We ran DFT-r2SCAN on PtY2La [Pnma] and found that its shortest La–Pt bond length is 2.86 angstrom and its shortest Y–Pt bond length is 2.87 angstrom.
We ran r²SCAN+rVV10 on C10H12F8 [P2_1/c] and found that its me* at 6° from c is 1.1 m0, its electron effective mass me* along the b direction is 2.6 m0 and its me* at 6° from the (100) plane normal is 3.5 m0.
When MgPtCuAu [Pmmm] is calculated with DFT-r2SCAN, the formation energy is -0.49 eV atom⁻¹.
We ran r²SCAN+rVV10 on C6H2Cl3OTl [C2/c] and found that its carbon 2p occupation number per atom is 2.6, its barycentre of the filled part of the C 2p band referenced to the valence band edge Ev is -5.50 eV, its oxygen 2p occupation number per atom is 4.7, its barycentre of the filled part of the O 2p band referenced to the valence band edge Ev is -3.83 eV, its chlorine 3p occupation number per atom is 5.0 and its barycentre of the filled part of the Cl 3p band referenced to the valence band edge Ev is -3.96 eV.
When Sn3Zn2O8 [P6_3mc] is calculated with DFT-r2SCAN, the electron eff. mass (ab plane) is 0.24 m0 and the me* along c is 0.28 m0.
When Sr2Ca5Sn3N2 [Cmmm] is calculated with DFT-r2SCAN, the elastic shear modulus is 37.7 GPa, the Young's modulus is 89.6 GPa, the Poisson's ratio (μ) is 0.19, the calculated density is 4.13 g/cm3, the bulk modulus B is 47.9 GPa and the Ranganathan–Ostoja-Starzewski anisotropy index is 0.21.
When ordered YSe1.75S0.25 [P1] is calculated with DFT-r2SCAN, the Se–Se nearest-neighbor distance is 2.49 angstrom, the shortest Y–S bond length is 2.84 angstrom and the shortest Y–Se bond length is 2.90 angstrom.
When IrYbNaH6 [F-43m] is calculated with DFT-HSE06, the calculated Eg^dir is 1.73 eV, the calculated band gap in the presence of spin-orbit coupling is 1.16 eV and the calculated smallest direct gap including spin–orbit coupling (SOC) is 1.16 eV.
We ran DFT-r2SCAN on Al3PdCa [Pnma] and found that its R(450 nm) is 55 %, its R(550 nm) is 55 %, its R(633 nm) is 56 % and its R(650 nm) is 56 %.
We ran r²SCAN+U on Fe2InO4 [Cm] and found that its formation energy is -1.66 eV atom⁻¹.
We ran DFT-r2SCAN on Zr3Au4Ge2 [P-62m] and found that its mean atoms-in-molecules (AIM) charge on Zr is 1.68 e, its mean atoms-in-molecules (AIM) charge on Au is -0.88 e and its mean atoms-in-molecules (AIM) charge on Ge is -0.76 e.
When Na2AgPSe4 [I-4] is calculated with r²SCAN+rVV10 shifted to the HSE06 gap, the refractive index for 589 nm light polarised normal to the c axis is 2.68 and the refractive index n in the crystallographic c direction at λ = 589 nm is 2.47.
We ran r²SCAN+rVV10 on Cs8PI5 [I-4] and found that its shortest Cs–P bond length is 3.52 angstrom and its shortest Cs–I bond length is 3.81 angstrom.
When Ta4Al3 [P6/mmm] is calculated with DFT-r2SCAN, the density of states at the Fermi level with spin-orbit coupling is 0.60 per eV per atom and the spin-orbit-corrected cohesive energy E_coh is 6.10 eV atom⁻¹.
We ran DFT-r2SCAN on Sn2PtIr [Pmma] and found that its calculated band gap in the presence of spin-orbit coupling is 0.00 eV.
We ran DFT-r2SCAN on Cu2S3O12 [C2/c] and found that its formation energy is -1.05 eV atom⁻¹.